Computed values

Calculations on CuAuGaAlTe4 [I-4, tetragonal] (temperature: 600, bands: hse06, carriers: holes, doping: 19) with AMSET without the carriers' screening of phonons (r2SCAN's bands fitted to HSE06's, with spin-orbit coupling) yield a Seebeck coefficient calculated with AMSET at 600 K and a hole concentration of 10¹⁹ cm⁻³ of 365 μV K⁻¹, a maximum p-type power factor at 600 K from AMSET of 23.4 μW/(cm K²), a peak thermoelectric power factor (PF) for holes along the most favorable axis calculated with AMSET at 600 K of 23.8 μW/(cm K²), an AMSET p-type PF_best/PF_worst at 600 K and the optimal doping for the best axis of 1.1 and a maximum p-type thermoelectric figure of merit at 600 K (assumed κ_L) of 0.84.
Calculations on stannite Cu2ZnSiTe4 (temperature: 600, bands: hse06, carriers: holes, doping: 19) with AMSET without the carriers' screening of phonons (r2SCAN's bands fitted to HSE06's, with spin-orbit coupling) yield a Seebeck coefficient calculated with AMSET at 600 K and a hole concentration of 10¹⁹ cm⁻³ of 346 μV K⁻¹, a maximum p-type power factor at 600 K from AMSET of 29.8 μW/(cm K²), a peak thermoelectric power factor (PF) for holes along the most favorable axis calculated with AMSET at 600 K of 30.4 μW/(cm K²), an AMSET p-type PF_best/PF_worst at 600 K and the optimal doping for the best axis of 1.1 and a maximum p-type thermoelectric figure of merit at 600 K (assumed κ_L) of 1.02.
With AMSET without the carriers' screening of phonons (r2SCAN's bands fitted to HSE06's, with spin-orbit coupling), we obtain for LuSc5Au6Sb8 (lutetium scandium gold antimonide) [I-4, tetragonal] (temperature: 600, bands: hse06, carriers: holes, doping: 19) a Seebeck coefficient calculated with AMSET at 600 K and a hole concentration of 10¹⁹ cm⁻³ of 562 μV K⁻¹, a maximum p-type power factor at 600 K from AMSET of 63.1 μW/(cm K²), a peak thermoelectric power factor (PF) for holes along the most favorable axis calculated with AMSET at 600 K of 64.1 μW/(cm K²), an AMSET p-type PF_best/PF_worst at 600 K and the optimal doping for the best axis of 1.1 and a maximum p-type thermoelectric figure of merit at 600 K (assumed κ_L) of 2.06.
Calculations on Fe2ZnGa4Ge (iron zinc gallium germanide) [Pnnm, orthorhombic] (temperature: 600, bands: hse06, carriers: holes, doping: 19) with AMSET without the carriers' screening of phonons (r2SCAN's bands fitted to HSE06's, with spin-orbit coupling) yield a Seebeck coefficient calculated with AMSET at 600 K and a hole concentration of 10¹⁹ cm⁻³ of 436 μV K⁻¹, a maximum p-type power factor at 600 K from AMSET of 40.3 μW/(cm K²), a peak thermoelectric power factor (PF) for holes along the most favorable axis calculated with AMSET at 600 K of 68.4 μW/(cm K²), an AMSET p-type PF_best/PF_worst at 600 K and the optimal doping for the best axis of 25.2 and a maximum p-type thermoelectric figure of merit at 600 K (assumed κ_L) of 1.40.
Calculations on CuHgCdInTe4 [I-4, tetragonal] (temperature: 600, bands: hse06, carriers: holes, doping: 19) with AMSET without the carriers' screening of phonons (r2SCAN's bands fitted to HSE06's, with spin-orbit coupling) yield a Seebeck coefficient calculated with AMSET at 600 K and a hole concentration of 10¹⁹ cm⁻³ of 356 μV K⁻¹, a maximum p-type power factor at 600 K from AMSET of 16.1 μW/(cm K²), a peak thermoelectric power factor (PF) for holes along the most favorable axis calculated with AMSET at 600 K of 16.3 μW/(cm K²), an AMSET p-type PF_best/PF_worst at 600 K and the optimal doping for the best axis of 1.0 and a maximum p-type thermoelectric figure of merit at 600 K (assumed κ_L) of 0.61.
With AMSET without the carriers' screening of phonons (r2SCAN's bands fitted to HSE06's, with spin-orbit coupling), we obtain for chalcopyrite AgInTe2 (temperature: 600, bands: hse06, carriers: holes, doping: 19) a Seebeck coefficient calculated with AMSET at 600 K and a hole concentration of 10¹⁹ cm⁻³ of 358 μV K⁻¹ and an AMSET p-type PF_best/PF_worst at 600 K and the optimal doping for the best axis of 1.0.
With AMSET without the carriers' screening of phonons (r2SCAN's bands fitted to HSE06's, with spin-orbit coupling), we obtain for MgHg3As16 (magnesium mercury arsenide) [P1, triclinic] (temperature: 600, bands: hse06, carriers: holes, doping: 19) a Seebeck coefficient calculated with AMSET at 600 K and a hole concentration of 10¹⁹ cm⁻³ of 456 μV K⁻¹, a maximum p-type power factor at 600 K from AMSET of 9.8 μW/(cm K²), a peak thermoelectric power factor (PF) for holes along the most favorable axis calculated with AMSET at 600 K of 16.5 μW/(cm K²), an AMSET p-type PF_best/PF_worst at 600 K and the optimal doping for the best axis of 5.7 and a maximum p-type thermoelectric figure of merit at 600 K (assumed κ_L) of 0.43.
Calculations on Cu3Au3Nb2Se8 (copper gold niobium selenide) [R3m, rhombohedral] (temperature: 600, bands: hse06, carriers: holes, doping: 19) with AMSET without the carriers' screening of phonons (r2SCAN's bands fitted to HSE06's, with spin-orbit coupling) yield a Seebeck coefficient calculated with AMSET at 600 K and a hole concentration of 10¹⁹ cm⁻³ of 484 μV K⁻¹, a maximum p-type power factor at 600 K from AMSET of 30.9 μW/(cm K²), a peak thermoelectric power factor (PF) for holes along the most favorable axis calculated with AMSET at 600 K of 34.1 μW/(cm K²), an AMSET p-type PF_best/PF_worst at 600 K and the optimal doping for the best axis of 1.4 and a maximum p-type thermoelectric figure of merit at 600 K (assumed κ_L) of 1.17.
With AMSET without the carriers' screening of phonons (r2SCAN's bands fitted to HSE06's, with spin-orbit coupling), we obtain for LuCu2InTe4 [I-4] (temperature: 600, bands: hse06, carriers: holes, doping: 19) a Seebeck coefficient calculated with AMSET at 600 K and a hole concentration of 10¹⁹ cm⁻³ of 480 μV K⁻¹, a maximum p-type power factor at 600 K from AMSET of 14.5 μW/(cm K²), a peak thermoelectric power factor (PF) for holes along the most favorable axis calculated with AMSET at 600 K of 21.0 μW/(cm K²), an AMSET p-type PF_best/PF_worst at 600 K and the optimal doping for the best axis of 2.0 and a maximum p-type thermoelectric figure of merit at 600 K (assumed κ_L) of 0.64.
Calculations on CaSn4Te5 (calcium tin telluride) [I4/m, tetragonal] (temperature: 600, bands: hse06, carriers: holes, doping: 19) with AMSET without the carriers' screening of phonons (r2SCAN's bands fitted to HSE06's, with spin-orbit coupling) yield a Seebeck coefficient calculated with AMSET at 600 K and a hole concentration of 10¹⁹ cm⁻³ of 344 μV K⁻¹, a maximum p-type power factor at 600 K from AMSET of 46.8 μW/(cm K²), a peak thermoelectric power factor (PF) for holes along the most favorable axis calculated with AMSET at 600 K of 55.0 μW/(cm K²), an AMSET p-type PF_best/PF_worst at 600 K and the optimal doping for the best axis of 1.3 and a maximum p-type thermoelectric figure of merit at 600 K (assumed κ_L) of 1.55.
Calculations on alpha-RuP4 [P21/c] (temperature: 600, bands: hse06, carriers: holes, doping: 19) with AMSET without the carriers' screening of phonons (r2SCAN's bands fitted to HSE06's, with spin-orbit coupling) yield a Seebeck coefficient calculated with AMSET at 600 K and a hole concentration of 10¹⁹ cm⁻³ of 473 μV K⁻¹, a maximum p-type power factor at 600 K from AMSET of 81.9 μW/(cm K²), a peak thermoelectric power factor (PF) for holes along the most favorable axis calculated with AMSET at 600 K of 126.6 μW/(cm K²), an AMSET p-type PF_best/PF_worst at 600 K and the optimal doping for the best axis of 2.2 and a maximum p-type thermoelectric figure of merit at 600 K (assumed κ_L) of 2.00.
Calculations on CsCuO2 (cesium copper oxide) [Cmcm, orthorhombic] (temperature: 600, bands: hse06, carriers: holes, doping: 19) with AMSET without the carriers' screening of phonons (r2SCAN's bands fitted to HSE06's, with spin-orbit coupling) yield a Seebeck coefficient calculated with AMSET at 600 K and a hole concentration of 10¹⁹ cm⁻³ of 582 μV K⁻¹, a maximum p-type power factor at 600 K from AMSET of 2.0 μW/(cm K²), a peak thermoelectric power factor (PF) for holes along the most favorable axis calculated with AMSET at 600 K of 5.1 μW/(cm K²), an AMSET p-type PF_best/PF_worst at 600 K and the optimal doping for the best axis of 12.3 and a maximum p-type thermoelectric figure of merit at 600 K (assumed κ_L) of 0.11.
With AMSET without the carriers' screening of phonons (r2SCAN's bands fitted to HSE06's, with spin-orbit coupling), we obtain for BaSn5S6 (barium tin sulfide) [P21, monoclinic] (temperature: 600, bands: hse06, carriers: holes, doping: 19) a Seebeck coefficient calculated with AMSET at 600 K and a hole concentration of 10¹⁹ cm⁻³ of 459 μV K⁻¹, a maximum p-type power factor at 600 K from AMSET of 4.0 μW/(cm K²), a peak thermoelectric power factor (PF) for holes along the most favorable axis calculated with AMSET at 600 K of 6.6 μW/(cm K²), an AMSET p-type PF_best/PF_worst at 600 K and the optimal doping for the best axis of 2.9 and a maximum p-type thermoelectric figure of merit at 600 K (assumed κ_L) of 0.22.
Calculations on CuHg2AlTe4 (copper mercury aluminum telluride) [I-42m, tetragonal] (temperature: 600, bands: hse06, carriers: holes, doping: 19) with AMSET without the carriers' screening of phonons (r2SCAN's bands fitted to HSE06's, with spin-orbit coupling) yield a Seebeck coefficient calculated with AMSET at 600 K and a hole concentration of 10¹⁹ cm⁻³ of 342 μV K⁻¹, a maximum p-type power factor at 600 K from AMSET of 13.2 μW/(cm K²), a peak thermoelectric power factor (PF) for holes along the most favorable axis calculated with AMSET at 600 K of 13.2 μW/(cm K²), an AMSET p-type PF_best/PF_worst at 600 K and the optimal doping for the best axis of 1.0 and a maximum p-type thermoelectric figure of merit at 600 K (assumed κ_L) of 0.47.
With AMSET without the carriers' screening of phonons (r2SCAN's bands fitted to HSE06's, with spin-orbit coupling), we obtain for Pb4MgSe5 (lead magnesium selenide) [C2/m, monoclinic] (temperature: 600, bands: hse06, carriers: holes, doping: 19) a Seebeck coefficient calculated with AMSET at 600 K and a hole concentration of 10¹⁹ cm⁻³ of 236 μV K⁻¹, a maximum p-type power factor at 600 K from AMSET of 6.2 μW/(cm K²), a peak thermoelectric power factor (PF) for holes along the most favorable axis calculated with AMSET at 600 K of 16.0 μW/(cm K²), an AMSET p-type PF_best/PF_worst at 600 K and the optimal doping for the best axis of 6.1 and a maximum p-type thermoelectric figure of merit at 600 K (assumed κ_L) of 0.32.
With AMSET without the carriers' screening of phonons (r2SCAN's bands fitted to HSE06's, with spin-orbit coupling), we obtain for Y4Rh3PtSbTe3 [R3m, rhombohedral] (temperature: 600, bands: hse06, carriers: holes, doping: 19) a Seebeck coefficient calculated with AMSET at 600 K and a hole concentration of 10¹⁹ cm⁻³ of 278 μV K⁻¹, a maximum p-type power factor at 600 K from AMSET of 37.5 μW/(cm K²), a peak thermoelectric power factor (PF) for holes along the most favorable axis calculated with AMSET at 600 K of 39.7 μW/(cm K²), an AMSET p-type PF_best/PF_worst at 600 K and the optimal doping for the best axis of 1.2 and a maximum p-type thermoelectric figure of merit at 600 K (assumed κ_L) of 1.11.
Calculations on Ag2SiTe3 [Cmc21, orthorhombic] (temperature: 600, bands: hse06, carriers: holes, doping: 19) with AMSET without the carriers' screening of phonons (r2SCAN's bands fitted to HSE06's, with spin-orbit coupling) yield a Seebeck coefficient calculated with AMSET at 600 K and a hole concentration of 10¹⁹ cm⁻³ of 371 μV K⁻¹, a maximum p-type power factor at 600 K from AMSET of 19.2 μW/(cm K²), a peak thermoelectric power factor (PF) for holes along the most favorable axis calculated with AMSET at 600 K of 25.5 μW/(cm K²), an AMSET p-type PF_best/PF_worst at 600 K and the optimal doping for the best axis of 2.9 and a maximum p-type thermoelectric figure of merit at 600 K (assumed κ_L) of 0.62.
With AMSET without the carriers' screening of phonons (r2SCAN's bands fitted to HSE06's, with spin-orbit coupling), we obtain for LiMg2InSb4 (lithium magnesium indium antimonide) [Pc, monoclinic] (temperature: 600, bands: hse06, carriers: holes, doping: 19) a Seebeck coefficient calculated with AMSET at 600 K and a hole concentration of 10¹⁹ cm⁻³ of 354 μV K⁻¹, a maximum p-type power factor at 600 K from AMSET of 14.1 μW/(cm K²), a peak thermoelectric power factor (PF) for holes along the most favorable axis calculated with AMSET at 600 K of 17.4 μW/(cm K²), an AMSET p-type PF_best/PF_worst at 600 K and the optimal doping for the best axis of 2.0 and a maximum p-type thermoelectric figure of merit at 600 K (assumed κ_L) of 0.58.
With AMSET without the carriers' screening of phonons (r2SCAN's bands fitted to HSE06's, with spin-orbit coupling), we obtain for HgAsP [C2221, orthorhombic] (temperature: 600, bands: hse06, carriers: holes, doping: 19) a Seebeck coefficient calculated with AMSET at 600 K and a hole concentration of 10¹⁹ cm⁻³ of 309 μV K⁻¹, a maximum p-type power factor at 600 K from AMSET of 14.4 μW/(cm K²), a peak thermoelectric power factor (PF) for holes along the most favorable axis calculated with AMSET at 600 K of 16.8 μW/(cm K²), an AMSET p-type PF_best/PF_worst at 600 K and the optimal doping for the best axis of 1.4 and a maximum p-type thermoelectric figure of merit at 600 K (assumed κ_L) of 0.49.
With AMSET without the carriers' screening of phonons (r2SCAN's bands fitted to HSE06's, with spin-orbit coupling), we obtain for CsBiSb (cesium bismuth antimonide) [C2/m, monoclinic] (temperature: 600, bands: hse06, carriers: holes, doping: 19) a Seebeck coefficient calculated with AMSET at 600 K and a hole concentration of 10¹⁹ cm⁻³ of 347 μV K⁻¹.
Calculations on intermetallic Cs2LiBi [P63/mmc, hexagonal] (temperature: 600, bands: hse06, carriers: holes, doping: 19) with AMSET without the carriers' screening of phonons (r2SCAN's bands fitted to HSE06's, with spin-orbit coupling) yield a Seebeck coefficient calculated with AMSET at 600 K and a hole concentration of 10¹⁹ cm⁻³ of 328 μV K⁻¹, a maximum p-type power factor at 600 K from AMSET of 2.5 μW/(cm K²), a peak thermoelectric power factor (PF) for holes along the most favorable axis calculated with AMSET at 600 K of 3.1 μW/(cm K²), an AMSET p-type PF_best/PF_worst at 600 K and the optimal doping for the best axis of 2.4 and a maximum p-type thermoelectric figure of merit at 600 K (assumed κ_L) of 0.14.
With AMSET without the carriers' screening of phonons (r2SCAN's bands fitted to HSE06's, with spin-orbit coupling), we obtain for Ba3BiN (barium bismuth nitride) [R-3m, rhombohedral] (temperature: 600, bands: hse06, carriers: holes, doping: 19) a Seebeck coefficient calculated with AMSET at 600 K and a hole concentration of 10¹⁹ cm⁻³ of 258 μV K⁻¹, a maximum p-type power factor at 600 K from AMSET of 4.3 μW/(cm K²), a peak thermoelectric power factor (PF) for holes along the most favorable axis calculated with AMSET at 600 K of 5.3 μW/(cm K²), an AMSET p-type PF_best/PF_worst at 600 K and the optimal doping for the best axis of 2.2 and a maximum p-type thermoelectric figure of merit at 600 K (assumed κ_L) of 0.23.
With AMSET without the carriers' screening of phonons (r2SCAN's bands fitted to HSE06's, with spin-orbit coupling), we obtain for MgCd2ZnSb4 [Pc] (temperature: 600, bands: hse06, carriers: holes, doping: 19) a Seebeck coefficient calculated with AMSET at 600 K and a hole concentration of 10¹⁹ cm⁻³ of 257 μV K⁻¹, a maximum p-type power factor at 600 K from AMSET of 14.4 μW/(cm K²), a peak thermoelectric power factor (PF) for holes along the most favorable axis calculated with AMSET at 600 K of 19.9 μW/(cm K²), an AMSET p-type PF_best/PF_worst at 600 K and the optimal doping for the best axis of 2.0 and a maximum p-type thermoelectric figure of merit at 600 K (assumed κ_L) of 0.56.
Calculations on Mg3CdSb8 (magnesium cadmium antimonide) [P1, triclinic] with AMSET without the carriers' screening of phonons (r2SCAN's bands fitted to HSE06's, with spin-orbit coupling) yield a Seebeck coefficient calculated with AMSET at 600 K and a hole concentration of 10¹⁹ cm⁻³ of 437 μV K⁻¹ and a 1/τ_POP (holes, pure crystal, 600 K) of 56.3 per ps.
Calculations on AgP2 (silver phosphide) [P21/c, monoclinic] (temperature: 600, bands: hse06, carriers: holes, doping: 19) with AMSET without the carriers' screening of phonons (r2SCAN's bands fitted to HSE06's, with spin-orbit coupling) yield a Seebeck coefficient calculated with AMSET at 600 K and a hole concentration of 10¹⁹ cm⁻³ of 325 μV K⁻¹, a maximum p-type power factor at 600 K from AMSET of 32.6 μW/(cm K²), a peak thermoelectric power factor (PF) for holes along the most favorable axis calculated with AMSET at 600 K of 40.2 μW/(cm K²), an AMSET p-type PF_best/PF_worst at 600 K and the optimal doping for the best axis of 2.1 and a maximum p-type thermoelectric figure of merit at 600 K (assumed κ_L) of 1.09.
Calculations on orthorhombic AgInS2 (temperature: 600, bands: hse06, carriers: holes, doping: 19) with AMSET without the carriers' screening of phonons (r2SCAN's bands fitted to HSE06's, with spin-orbit coupling) yield a Seebeck coefficient calculated with AMSET at 600 K and a hole concentration of 10¹⁹ cm⁻³ of 467 μV K⁻¹, a maximum p-type power factor at 600 K from AMSET of 8.2 μW/(cm K²), a peak thermoelectric power factor (PF) for holes along the most favorable axis calculated with AMSET at 600 K of 10.4 μW/(cm K²), an AMSET p-type PF_best/PF_worst at 600 K and the optimal doping for the best axis of 1.5 and a maximum p-type thermoelectric figure of merit at 600 K (assumed κ_L) of 0.39.
Calculations on Ba2ZnN2 [I4/mmm] (temperature: 600, bands: hse06, carriers: holes, doping: 19) with AMSET without the carriers' screening of phonons (r2SCAN's bands fitted to HSE06's, without spin-orbit coupling) yield a Seebeck coefficient calculated with AMSET at 600 K and a hole concentration of 10¹⁹ cm⁻³ of 510 μV K⁻¹, a maximum p-type power factor at 600 K from AMSET of 11.3 μW/(cm K²), a peak thermoelectric power factor (PF) for holes along the most favorable axis calculated with AMSET at 600 K of 15.8 μW/(cm K²), an AMSET p-type PF_best/PF_worst at 600 K and the optimal doping for the best axis of 6.3 and a maximum p-type thermoelectric figure of merit at 600 K (assumed κ_L) of 0.46.
Calculations on Li2Ti2NiPdIn2 [P-4m2, tetragonal] (temperature: 600, bands: hse06, carriers: holes, doping: 19) with AMSET without the carriers' screening of phonons (r2SCAN's bands fitted to HSE06's, with spin-orbit coupling) yield a Seebeck coefficient calculated with AMSET at 600 K and a hole concentration of 10¹⁹ cm⁻³ of 545 μV K⁻¹, a maximum p-type power factor at 600 K from AMSET of 80.6 μW/(cm K²), a peak thermoelectric power factor (PF) for holes along the most favorable axis calculated with AMSET at 600 K of 86.5 μW/(cm K²), an AMSET p-type PF_best/PF_worst at 600 K and the optimal doping for the best axis of 1.3 and a maximum p-type thermoelectric figure of merit at 600 K (assumed κ_L) of 2.13.
Calculations on InSbSi2Te6 [R3, rhombohedral] (temperature: 600, bands: hse06, carriers: holes, doping: 19) with AMSET without the carriers' screening of phonons (r2SCAN's bands fitted to HSE06's, with spin-orbit coupling) yield a Seebeck coefficient calculated with AMSET at 600 K and a hole concentration of 10¹⁹ cm⁻³ of 495 μV K⁻¹, a maximum p-type power factor at 600 K from AMSET of 12.7 μW/(cm K²), a peak thermoelectric power factor (PF) for holes along the most favorable axis calculated with AMSET at 600 K of 14.7 μW/(cm K²), an AMSET p-type PF_best/PF_worst at 600 K and the optimal doping for the best axis of 1.7 and a maximum p-type thermoelectric figure of merit at 600 K (assumed κ_L) of 0.61.
Calculations on CuGaTeSe [Cc] (temperature: 600, bands: hse06, carriers: holes, doping: 19) with AMSET without the carriers' screening of phonons (r2SCAN's bands fitted to HSE06's, with spin-orbit coupling) yield a Seebeck coefficient calculated with AMSET at 600 K and a hole concentration of 10¹⁹ cm⁻³ of 373 μV K⁻¹, a maximum p-type power factor at 600 K from AMSET of 25.8 μW/(cm K²), a peak thermoelectric power factor (PF) for holes along the most favorable axis calculated with AMSET at 600 K of 26.9 μW/(cm K²), an AMSET p-type PF_best/PF_worst at 600 K and the optimal doping for the best axis of 1.1 and a maximum p-type thermoelectric figure of merit at 600 K (assumed κ_L) of 0.82.
Calculations on CdZn2Sb3 (cadmium zinc antimonide) [P21/c, monoclinic] (temperature: 600, bands: hse06, carriers: holes, doping: 19) with AMSET without the carriers' screening of phonons (r2SCAN's bands fitted to HSE06's, with spin-orbit coupling) yield a Seebeck coefficient calculated with AMSET at 600 K and a hole concentration of 10¹⁹ cm⁻³ of 317 μV K⁻¹, a maximum p-type power factor at 600 K from AMSET of 28.6 μW/(cm K²), a peak thermoelectric power factor (PF) for holes along the most favorable axis calculated with AMSET at 600 K of 51.3 μW/(cm K²), an AMSET p-type PF_best/PF_worst at 600 K and the optimal doping for the best axis of 3.1 and a maximum p-type thermoelectric figure of merit at 600 K (assumed κ_L) of 1.05.
With AMSET without the carriers' screening of phonons (r2SCAN's bands fitted to HSE06's, with spin-orbit coupling), we obtain for Cs2KSb (cesium potassium antimonide) [P63/mmc, hexagonal] (temperature: 600, bands: hse06, carriers: holes, doping: 19) a Seebeck coefficient calculated with AMSET at 600 K and a hole concentration of 10¹⁹ cm⁻³ of 546 μV K⁻¹, a maximum p-type power factor at 600 K from AMSET of 1.3 μW/(cm K²), a peak thermoelectric power factor (PF) for holes along the most favorable axis calculated with AMSET at 600 K of 2.4 μW/(cm K²), an AMSET p-type PF_best/PF_worst at 600 K and the optimal doping for the best axis of 2.9 and a maximum p-type thermoelectric figure of merit at 600 K (assumed κ_L) of 0.08.